Simulation summary

| formula | symmetry | case | theory | remark | substitution energy [eV] |
|---|---|---|---|---|---|
| chalcopyrite zinc tin phosphide | I-42d, tetragonal | As replacing Zn (As_Zn), 1 in 8 | DFT (PBEsol) | - | 2.71 |
| pyrochlore lanthanum zirconate | - | Sc replacing La (Sc_La), 1 in 8 | r2SCAN+D3(BJ) | doubtful: it includes the strain energy of another functional's geometry | 0.77 |
| SbAsTe3 | C2/m, monoclinic | Pb replacing Sb (Pb_Sb), 1 in 6 | rVV10 | - | -0.16 |
| MoPt2Cu | P4/mmm, tetragonal | W replacing Mo (W_Mo), 1 in 8 | OFR2 | doubtful: it includes the strain energy of another functional's geometry | 0.11 |
| scheelite-type lutetium orthovanadate | - | Ge replacing vanadium (Ge_V), 1 in 4 | r2SCAN meta-GGA | - | 4.99 |
| Ba4ZnIn2 | I4/mmm, tetragonal | Pb replacing In (Pb_In), 1 in 8 | HSE06 hybrid DFT | - | -0.61 |
| MgCu2V2O8 | C2/m | Cl substituting for O (next to 2 Cu and 1 V), 1 in 16 | DFT (PBEsol) | not the ground state | 1.35 |
| FeSeS | P21/c | Sb substituting for S, 1 in 8 | DFT (PBEsol) | doubtful | 1.83 |
| rutile iridium oxide | - | Na replacing Ir (Na_Ir), 1 in 8 | HSE06 hybrid DFT | doubtful: it includes the strain energy of another functional's geometry | 1.20 |
| Ta5Al3 | Fmmm | Sn substituting for Ta (14-fold site), 1 in 20 | HSE06 hybrid DFT | - | 1.35 |
| Y5Zr3N8 | R-3m | Hf substituting for Zr, 1 in 6 | HSE06 hybrid DFT | - | 0.02 |
| In2S3 | R-3c | Te substituting for S, 1 in 24 | MS0 | doubtful: it includes the strain energy of another functional's geometry | 1.10 |
| chalcopyrite cadmium tin arsenide | I-42d, tetragonal | Co replacing Cd (Co_Cd), 1 in 8 | DFT (PBEsol) | - | 0.91 |
| AlB2-type YB2 | P6/mmm | O substituting for B, 1 in 16 | DFT-LDA | doubtful: it includes the strain energy of another functional's geometry | -2.60 |
| half-Heusler HfIrSb | - | Nb replacing Hf (Nb_Hf), 1 in 16 | r2SCAN meta-GGA | - | 2.13 |
| gupeiite (triiron silicide) | - | As replacing Fe (As_Fe) (next to 4 Fe and 4 Si), 1 in 24 | r2SCAN meta-GGA | - | 1.62 |
| FeRhPdZn | F-43m, cubic | Mn replacing Fe (Mn_Fe), 1 in 8 | r2SCAN meta-GGA | - | -0.82 |
| CaMgGa2 | Fm-3m, cubic | Mn replacing Mg (Mn_Mg), 1 in 8 | PET-OMat-S (machine-learned potential) | - | 0.93 |
| La2PdAu3Ge4 | P4mm, tetragonal | Pt replacing Au (Pt_Au) (5-fold site), 1 in 12 | BEEF-vdW | doubtful: it includes the strain energy of another functional's geometry | -1.15 |
| pyrochlore calcium pyroniobate | - | Ru replacing Ca (Ru_Ca), 1 in 8 | SevenNet-l3i5 (machine-learned potential) | - | 7.40 |
| PtSTe | Pm | Bi substituting for Te (site 1 of 4), 1 in 8 | rev-vdW-DF2 | doubtful: it includes the strain energy of another functional's geometry | 0.14 |
| CsBeCuS2 | Cmme, orthorhombic | Ga replacing Be (Ga_Be), 1 in 8 | MS0 | doubtful: it includes the strain energy of another functional's geometry | 2.47 |
| CoPd2Ni | Cmmm, orthorhombic | Mn replacing Ni (Mn_Ni), 1 in 8 | PET-OMat-S (machine-learned potential) | - | -0.61 |
| In5AlP4Sb2 | P1, triclinic | Ru replacing In (Ru_In) (site 1 of 5), 1 in 20 | SG4 | doubtful: it includes the strain energy of another functional's geometry | 0.98 |
| FePd9Ag2 | P4/mmm | In substituting for Ag, 1 in 4 | DFT (PBEsol) | - | -1.68 |
| InAl4PAs4 | Cm | Se substituting for P, 1 in 5 | PET-OMat-S (machine-learned potential) | - | -0.15 |
| silver carbonate | P-6, hexagonal | Al replacing C (Al_C) (site 1 of 3), 1 in 6 | DFT (PBEsol) | - | -1.44 |
| chalcopyrite copper indium diselenide | - | Li replacing In (Li_In), 1 in 10 | r2SCAN meta-GGA | - | -0.22 |
| cotunnite hafnium oxide | Pnma, orthorhombic | Re replacing Hf (Re_Hf), 1 in 8 | PET-OMat-S (machine-learned potential) | - | 8.56 |
| CsAcS2 | R-3m, rhombohedral | As replacing S (As_S), 1 in 14 | DFT (PBEsol) | - | 3.32 |
| PdTe2 | P-3m1 | S substituting for Te, 1 in 36 | r2SCAN meta-GGA | - | 0.33 |
| B2 CoAl | Pm-3m | Zn substituting for Al, 1 in 16 | r2SCAN+SOC | - | 1.10 |